Calculated properties

Y2ScInN4 (R3m), -4.5% biaxial strain in the (0001) plane; HSEsol; calculated band gap 1.29 eV